DFT results

r²SCAN+SOC predicts that ZnMgRb₂Cl₆ (R3̄m, No. 166) has a r²SCAN energy gap with spin-orbit interaction of 4.27 eV.

r²SCAN+SOC gives Sc₄SrSi₅O₁₇ (P2₁/m, No. 11) a r²SCAN energy gap with spin-orbit interaction of 5.04 eV.

r²SCAN+SOC gives Rb2LiCuCl4 (Fddd) a r²SCAN energy gap with spin-orbit interaction of 2.99 eV.

r²SCAN+SOC gives Ag₂BaGeSe₃S (Cm, No. 8) a r²SCAN energy gap with spin-orbit interaction of 0.52 eV.